Computed values

| Formula | Symmetry | Functional | Formation energy per atom [eV atom⁻¹] | lab value |
|---|---|---|---|---|
| Ba2Zn(P3O9)2(O2)5 | C2/c | DFT-r2SCAN | -1.8 | - |
| triclinic C28H24Cu2N6O12 | P-1 | r2SCAN+rVV10 | -0.3 | - |
| Ca4InAl | C2/c | DFT-r2SCAN | -0.3 | - |
| SrPt2GaSi | P4/nmm | DFT-r2SCAN | -0.9 | - |
| tetragonal AcCdCr2O8 | I-4m2 | r2SCAN+U | -2.2 | - |
| CoRuS2 | P-4m2 | r2SCAN+rVV10 | -0.4 | - |
| BaIr | P63/mmc | r2SCAN+rVV10 | -0.2 | - |
| orthorhombic CaLaGa | Cmcm | DFT-r2SCAN | -0.5 | - |
| L12 CrPd3 | Pm-3m | DFT-r2SCAN | -0.2 | - |
| Na2TbHoS4 | P2/m | DFT-r2SCAN | -2.1 | - |
| hexagonal calcium metaborate (CaB2O4) | P63 | DFT-r2SCAN | -2.9 | CaB2O4 (orthorhombic, Pbcn): formation enthalpy = -2031 kJ/mol, or -3.007 eV/atom |
| monoclinic BaSnS3 | C2/c | r2SCAN+rVV10 | -1.3 | - |
| monoclinic Cs3Rb2BaBr6 | C2/m | r2SCAN+rVV10 | -1.9 | - |
| tetragonal La2FePdN | P4/mmm | DFT-r2SCAN | -0.8 | - |
| K2CuSb | Cmcm | r2SCAN+rVV10 | -0.4 | - |
| tetragonal LaYIr2B2N2 | P4mm | DFT-r2SCAN | -1.2 | - |
| triclinic CrH16C8O2Br2 | P-1 | r2SCAN+rVV10 | -0.3 | - |
| hexagonal tantalum ditelluride (TaTe2) | P63/mmc | r2SCAN+rVV10 | -0.4 | - |
| Tl3Cu2CrF9 | C2/m | r2SCAN+U | -2.2 | - |
| triclinic Sr12Ti8O27 | P-1 | r2SCAN+U | -3.4 | - |
| monoclinic Mg3Au4Zn2 | C2/m | DFT-r2SCAN | -0.4 | - |
| monoclinic K2NaCdF6 | P21/c | DFT-r2SCAN | -2.5 | - |
| orthorhombic Y2MnNi2 | Immm | DFT-r2SCAN | -0.3 | - |
| IrZn2Ge | P63/mmc | DFT-r2SCAN | -0.3 | - |
| tetragonal Nb3WMo4 | P4/mmm | DFT-r2SCAN | -0.1 | - |
| rhombohedral BaCu3S3 | R-3 | DFT-r2SCAN | -0.8 | - |
| triclinic C11H9F3N4O7S | P-1 | r2SCAN+rVV10 | -0.4 | - |
| RhSbSe | Pca21 | DFT-r2SCAN | -0.6 | - |
| tetragonal La4YTe5 | I4/mmm | r2SCAN+rVV10 | -1.8 | - |
| Sc2Mg3Al3 | P-6m2 | DFT-r2SCAN | -0.2 | - |
| FePtCu2 | I-4m2 | DFT-r2SCAN | -0.1 | - |
| tetragonal Mg5Au4Al | P4/mmm | DFT-r2SCAN | -0.5 | - |